DFT results

SrLaCo₂O₅ [P4/mmm]; PBEsol; magnetic moment per atom 0.38 μB/atom
BaMn₂PAs(100) surface [I4mm], 5.7 Å slab; PBEsol; magnetic moment per atom 0.93 μB/atom
KCrO₂(11-20) surface [P6₃/mmc], 6.1 Å slab; HSEsol (remark: not the ground state); magnetic moment per atom 0.75 μB/atom
double perovskite Sr₂CuOsO₆; PBEsol; magnetic moment per atom 0.10 μB/atom
Rb2PuCl6 [P-3m1], (10-10) surface, 6.3 Å film; PBEsol; magnetic moment per atom 0.44 μB/atom
CoNi₃(11-20) surface [P-6m2], 7.4 Å slab; HSEsol (remark: doubtful: the cells may be in different spin or electronic states, so their differences needn't come from the stated change); magnetic moment per atom 1.12 μB/atom
rutile VO₂(110) surface, 12.8 Å slab; PBEsol; magnetic moment per atom 0.33 μB/atom
SrCuMnSe3 [P21/m]; PBEsol+SOC; magnetic moment per atom 0.67 μB/atom
MgFe₆Ge₄(0001) surface [R-3m], 6.5 Å slab; r2SCAN; magnetic moment per atom 1.42 μB/atom
Sr3RuO5 [Immm]; r2SCAN; magnetic moment per atom 0.12 μB/atom
MnFeAs(10-10) surface [P-62m], 16.1 Å slab; PBEsol; magnetic moment per atom 1.51 μB/atom
NiV₂O₆(010) surface [Amm2], 5.3 Å slab; PBEsol+U; magnetic moment per atom 0.22 μB/atom
Fe₂GeO₅ [Cmcm]; PBEsol; magnetic moment per atom 0.97 μB/atom
Co2Ni [I41/amd]; mBEEF; magnetic moment per atom 1.47 μB/atom
RhMn₃Te₈ [R-3m]; r²SCAN+rVV10; magnetic moment per atom 0.74 μB/atom
CrPd₂Ag [P4/mmm]; r2SCAN; magnetic moment per atom 0.94 μB/atom
Li₂UN₂(11-20) surface [P-3m1], 3.4 Å slab; HSEsol; magnetic moment per atom 0.40 μB/atom
BaMnPF(100) surface [P4/nmm], 5.9 Å slab; HSE06; magnetic moment per atom 0.98 μB/atom
Fe₆BSiGe [P-6]; r2SCAN; magnetic moment per atom 1.51 μB/atom
FeNiGe [P-62m]; PBEsol; magnetic moment per atom 0.71 μB/atom
KCrS₂(11-20) surface [P-3m1], 3.6 Å slab; mBEEF; magnetic moment per atom 0.75 μB/atom
DyAgPb [P6₃mc]; HSE12s; magnetic moment per atom 1.68 μB/atom
PtV₂Te₆ [C2/m], 2D sheet, 1-layer slab; PBEsol; magnetic moment per atom 0.30 μB/atom
Y₃Fe₂B₂N₃(100) surface [I4/mmm], 3.4 Å slab; vdW-DF2; magnetic moment per atom 0.35 μB/atom
MnS6F2 [C2/m]; PBEsol+SOC (remark: not the ground state); magnetic moment per atom 0.56 μB/atom
CoCuO₃(11-20) surface [R-3], 9.7 Å slab; r2SCAN; magnetic moment per atom 0.30 μB/atom
U₂Pt₂In(100) surface [P4/mbm], 11.5 Å slab; LDA (remark: not the ground state); magnetic moment per atom 0.84 μB/atom
RuCo₂Cu(100) surface [I-4m2], 7.0 Å slab; r2SCAN; magnetic moment per atom 1.47 μB/atom
zircon-type YbVO₄(100) surface, 7.0 Å slab; r2SCAN; magnetic moment per atom 0.17 μB/atom
Tl₂MnCl₂Br₄(101) surface [I4/mmm], 5.7 Å slab; r²SCAN+rVV10; magnetic moment per atom 0.33 μB/atom
BaMn₂Ge₂(100) surface [I4/mmm], 8.1 Å slab; PBEsol; magnetic moment per atom 0.85 μB/atom
ordered AmAs₀.₂₅P₀.₇₅ [Pm-3m]; PBEsol; magnetic moment per atom 3.00 μB/atom